Simulation summary

Compound, Symmetry, System, Method, Change in net magnetic moment per vacancy [μ_B]
CaLaCr2O6, No. 31, V_La^{0} center, r2SCAN, 0.22
Ag2HgGeTe2S2, No. 5, V_Ag^{0} center, r2SCAN+rVV10, 0.00
scheelite strontium tungstate, -, V_W^{0} center, r2SCAN, 0.00
Sc4Rh7Ge6, Im-3m, neutral Rh vacancy, r2SCAN, 0.00
Ca2HfO4, No. 55, V_O^{0} center, r2SCAN, 0.00
CaPd6As4, No. 187, V_Ca^{0} center, r2SCAN, 0.00
LiSbSe2, No. 141, V_Se^{0} center, r2SCAN+rVV10, 0.00
Li5Ni2Fe5O12, Cm, neutral O vacancy, r2SCAN+U, 0.00
Ag2CdSiTe2Se2, No. 5, V_Se^{0} center, r2SCAN, 0.00
PbPtS, No. 198, V_Pt^{0} center, r2SCAN, 0.00
CaZrGeO5, No. 2, V_O^{0} center, r2SCAN, 0.00
CsAg2BiS3, No. 14, V_Bi^{0} center, r2SCAN+rVV10, 0.00